DFT results

MACE-MPA-0 (machine-learned potential) gives MgTlO$_6$I [P312] a C$_{44}$ of 33.41 GPa, a Voigt-Reuss-Hill Poisson ratio ν$_{VRH}$ of 0.314, a longitudinal sound speed in the polycrystalline material of 5.049 km s⁻¹, a shear sound speed (polycrystalline) of 2.630 km s⁻¹ and a Debye temperature Θ$_D$ from the average sound velocity of 375.0 K. PET-OMAD-S (machine-learned potential) gives V4NbC4 [I4/m] a C$_{44}$ of 123.9 GPa, a Voigt-Reuss-Hill Poisson ratio ν$_{VRH}$ of 0.239, a longitudinal sound speed in the polycrystalline material of 8.546 km s⁻¹, a shear sound speed (polycrystalline) of 5.003 km s⁻¹ and a Debye temperature Θ$_D$ from the average sound velocity of 764.9 K.